Computed values

Q: What does DFT (r2SCAN) give for orthorhombic MnCoP2 (space group No. 31)?
A: The net magnetic moment is 0.00 μB/atom.

Q: What does hybrid DFT (HSE06) give for bixbyite yttrium sesquioxide?
A: The net magnetic moment is 0.00 μB/atom.

Q: What does DFT (r2SCAN) give for rhombohedral Sc5InN4 (space group No. 166)?
A: The net magnetic moment is 0.00 μB/atom.

Q: What does DFT (r2SCAN) give for scheelite-type strontium chromate(VI)?
A: The net magnetic moment is 0.00 μB/atom.

Task: estimate the r2SCAN+rVV10 result for Ta4C3 (space group R3m).
Answer: net magnetic moment 0.00 μB/atom

Task: estimate the r2SCAN+U result for monoclinic nickel tungsten oxide (space group No. 13).
Answer: net magnetic moment 0.00 μB/atom

Task: estimate the DFT (r2SCAN) result for triclinic Ag24MnP24S23 (space group No. 1) (remark: the magnetic order is undecided).
Answer: net magnetic moment 0.07 μB/atom

Task: estimate the r2SCAN+rVV10 result for tetragonal Sr4As2O (space group No. 139).
Answer: net magnetic moment 0.00 μB/atom

Q: What does hybrid DFT (HSE06) give for cubic CuGa5O8 (space group No. 216)?
A: The net magnetic moment is 0.00 μB/atom.

Q: What does r2SCAN+rVV10 give for monoclinic CrTeSe4 (space group No. 13) (remark: the magnetic order is undecided)?
A: The net magnetic moment is 0.00 μB/atom.

Task: estimate the DFT (r2SCAN) result for triclinic MgV5O10 (space group No. 2).
Answer: net magnetic moment 0.44 μB/atom

Task: estimate the DFT (r2SCAN) result for hexagonal Pd5AuIn3 (space group No. 193).
Answer: net magnetic moment 0.00 μB/atom

Task: estimate the DFT (r2SCAN) result for orthorhombic Sr2LaGaO5 (space group No. 33).
Answer: net magnetic moment 0.00 μB/atom

Q: What does DFT (r2SCAN) give for Zr2AuZn16 (space group R3m)?
A: The net magnetic moment is 0.00 μB/atom.

Q: What does DFT (r2SCAN) give for HfNb2C3 (space group C2/m)?
A: The net magnetic moment is 0.00 μB/atom.

Task: estimate the hybrid DFT (HSE06) result for cubic magnesium monosulfide (space group No. 216).
Answer: net magnetic moment 0.00 μB/atom

Task: estimate the DFT-PBEsol result for InWO4 (space group P-1).
Answer: net magnetic moment 0.00 μB/atom

Task: estimate the optB86b-vdW result for orthorhombic NbTe3 (space group No. 63).
Answer: net magnetic moment 0.00 μB/atom

Task: estimate the r2SCAN+rVV10 result for orthorhombic Ba2CuO3 (space group No. 71).
Answer: net magnetic moment 0.00 μB/atom

Q: What does DFT (r2SCAN) give for monoclinic strontium gallate (space group No. 14)?
A: The net magnetic moment is 0.00 μB/atom.

Q: What does hybrid DFT (HSE06) give for LiVMoO6 (space group Cm)?
A: The net magnetic moment is 0.00 μB/atom.

Q: What does r2SCAN+rVV10 give for rhombohedral MgCdTe2 (space group No. 160)?
A: The net magnetic moment is 0.00 μB/atom.

Task: estimate the DFT (r2SCAN) result for tetragonal Ni5Pd3 (space group No. 123) (remark: the magnetic order is undecided).
Answer: net magnetic moment 0.57 μB/atom

Q: What does hybrid DFT (HSE06) give for tetragonal ZrOTe (space group No. 129)?
A: The net magnetic moment is 0.00 μB/atom.